DFT results

crystal & symmetry & system & theory & remark & result \\
\hline
4H-carborundum & - & Oᵢ–Oᵢ complex & r2SCAN & O_i–O_i(+2) can rearrange into a lower defect & binding energy E_b (energy cost of separating the pair) for Oᵢ⁺ + Oᵢ⁺ ⇌ (Oᵢ–Oᵢ)²⁺ 1.25 eV \\
NdPS & Pnma, orthorhombic & small electron polaron & r2SCAN & no self-trapped carrier was found & polaron self-trapping energy 0.00 eV \\
cubic diamond (carbon) & - & V_C–Al_C complex & HSE06 & Al_C–v_C(-3) may not be converged & (2−/3−) thermodynamic transition level above the valence band edge 3.68 eV; (2−/3−) thermodynamic transition level below the conduction band edge 1.62 eV \\
beta-trisilicon tetranitride & - & Oᵢ–C_Si complex & r2SCAN & C_Si–O_i(-4) can rearrange into a lower defect; some electrons of C_Si–O_i(-4) may be the host's own; C_Si–O_i(-4) may not be converged; C_Si–O_i can rearrange into a lower defect & (2−/4−) thermodynamic transition level above the valence band edge 4.57 eV \\
beta-germanium(IV) selenide & - & F_Se center, 4e position (0.23, 0.12, 0.9), grown under conditions most conducive to this defect & r2SCAN+rVV10 with HSE06 band edges & - & energy of defect formation with the Fermi level at the gap centre 0.99 eV \\
cuprite red copper oxide & - & interstitial As diffusion, q = -1 & RPA+ on HSE06's orbitals & The lowest form's or the saddle's largest moves, in the smaller cell and then in HSE06, add up to over 0.8 Å, so HSE06's value is less sure; this method missed its lab check & three-dimensional diffusion barrier 0.82 eV \\
BaSr2FeO5 & Immm & (001) surface, ending in Sr over O & r2SCAN & - & local magnetic moment of the topmost Fe atoms 3.20 μ_B \\
Sr4RhTaO8 & Cmmm & O vacancy, site 4i at 0 0.16 0, in the growth that favours it most & r2SCAN with HSE06 band edges & further charges may be stable & formation energy (charge +2, Fermi level at VBM) -0.04 eV; formation energy (charge +1, Fermi level at VBM) 0.65 eV; formation energy (charge 0, Fermi level at VBM) 2.10 eV \\
MnTi₂O₄ & I4₁/a, tetragonal & (1 1 0) face, terminated by a half-occupied layer of Mn, with O beneath, from the bulk band edges & HSE06 & - & valence band maximum below the vacuum level 4.4 eV \\
MgCdSe2 & P-4m2 & (001) surface, ending in half a plane of Cd over Se & r2SCAN+rVV10 & - & computed surface band gap 2.04 eV \\
cubic SrZrO3 & Pm-3m & (100) surface, ending in SrO over ZrO2, from the bulk band edges & HSE06 & - & valence band maximum below the vacuum level 5.5 eV \\
Na₂RuO₃ & C2/c, monoclinic & (1 1 1) face, O-terminated, with O and Na₃Ru beneath & r2SCAN & - & local magnetic moment of the topmost Ru atoms 1.04 μ_B \\
GeSeS & P2₁/c, monoclinic & neutral V_S center, S-rich & r2SCAN+rVV10 & - & defect formation energy (no ionic relaxation) 2.28 eV; ΔM_tot 0.0 μ_B \\
CuNb₁₃O₃₃ & C2/m, monoclinic & neutral V_Cu center, Cu-rich & r2SCAN & - & defect formation energy (no ionic relaxation) 0.80 eV \\
La5Gd3O12 & P1 & (010) surface, ending in Gd over 2 O, from the bulk band edges & HSE06 & - & electron affinity (EA) 0.0 eV \\
Ca2Sb2O7 & Imma & N on O's site, site 4e at 0 0.25 0.85, in the growth that favours it most & r2SCAN with HSE06 band edges & - & energy of defect formation with the Fermi level at the gap centre 3.27 eV \\